{"compound": "Hg₄ZnSeTe₄", "space_group": "I4̄, #82", "method": "SCAN", "remark": "doubtful: it includes the strain energy of another functional's geometry", "formation energy [eV per atom]": -0.23}
{"compound": "Ta₃VS₁₀", "space_group": "Amm2, #38", "method": "r2SCAN", "formation energy [eV per atom]": -0.71}
{"compound": "Cu₂MnSnS₄", "space_group": "Fmm2, #42", "method": "PBEsol", "formation energy [eV per atom]": -0.41}
{"compound": "Ga₃AlP₂Sb₂", "space_group": "P3m1, #156", "method": "PET-MAD-S 1.6 (machine-learned potential)", "formation energy [eV per atom]": -0.34}
{"compound": "Mg₂CdBeS₄", "space_group": "Cm, #8", "method": "PBEsol", "formation energy [eV per atom]": -1.07}
{"compound": "MgY4ScOs2", "space_group": "R-3m", "method": "SevenNet-l3i5 (machine-learned potential)", "formation energy [eV per atom]": -0.09}
{"compound": "Sn3HfO8", "space_group": "Cmmm", "method": "PBE", "formation energy [eV per atom]": -2.10}
{"compound": "TmEu₂Zn₄Ge₄", "space_group": "Immm, #71", "method": "PBE+U", "formation energy [eV per atom]": -0.45}
{"compound": "YV₂CoH₆", "space_group": "Amm2, #38", "method": "PBEsol", "remark": "doubtful: it includes the strain energy of another functional's geometry", "formation energy [eV per atom]": -0.28}
{"compound": "HfZrTi₂Se₈", "space_group": "C222, #21", "method": "PBEsol", "formation energy [eV per atom]": -1.04}
{"compound": "4H-SiC", "space_group": "P63mc", "observed": "formation enthalpy = -66.6 kJ/mol (4H)", "method": "PBEsol", "remark": "doubtful: it includes the strain energy of another functional's geometry", "formation energy [eV per atom]": -0.28}
{"compound": "ordered GeSe₁.₅S₀.₅", "system": "isolated sheet", "method": "PBE", "formation energy [eV per atom]": -0.15}
{"compound": "TiSn₃S₄Se₄", "space_group": "Cm, #8", "method": "r2SCAN", "formation energy [eV per atom]": -0.65}
{"compound": "Hf₄Nb₃", "space_group": "Imm2, #44", "method": "PBE", "formation energy [eV per atom]": 0.18}
{"compound": "ordered Ta₁.₅Nb₁.₅Ge", "space_group": "R32, #155", "method": "r2SCAN", "remark": "doubtful: it includes the strain energy of another functional's geometry", "formation energy [eV per atom]": -0.23}
{"compound": "NaSmCo₆Sn₄", "space_group": "Imm2, #44", "method": "PBE", "formation energy [eV per atom]": 0.03}
{"compound": "Cr3RuCN3", "space_group": "P3m1", "method": "PBE", "remark": "doubtful: it includes the strain energy of another functional's geometry", "formation energy [eV per atom]": -0.14}
{"compound": "PdSi", "space_group": "Pm3̄m, #221", "observed": "PdSi (Pnma): formation enthalpy = -54 kJ/mol", "method": "SCAN", "remark": "doubtful: it includes the strain energy of another functional's geometry", "formation energy [eV per atom]": -0.27}
{"compound": "Cd₇S₅Se₂", "space_group": "I4̄m2, #119", "method": "r2SCAN", "remark": "doubtful: it includes the strain energy of another functional's geometry", "formation energy [eV per atom]": -0.77}
{"compound": "Hf₂ZrTiSe₈", "space_group": "I4̄2m, #121", "method": "SevenNet-0 (machine-learned potential)", "formation energy [eV per atom]": -1.11}
{"compound": "Mg7La", "space_group": "P4/mmm", "method": "PBE+SOC", "remark": "doubtful: it includes the strain energy of another functional's geometry", "formation energy [eV per atom]": -0.04}
{"compound": "Ga₃Sb₂P₅", "space_group": "R3m, #160", "method": "r2SCAN+rVV10", "remark": "doubtful: it includes the strain energy of another functional's geometry", "formation energy [eV per atom]": -0.17}
{"compound": "TiPt₃Si₃Ge", "space_group": "Pm, #6", "method": "vdW-DF-cx", "formation energy [eV per atom]": -0.56}
{"compound": "Li₂FCl", "space_group": "P4/mmm, #123", "method": "PBE+D3(BJ)", "formation energy [eV per atom]": -2.35}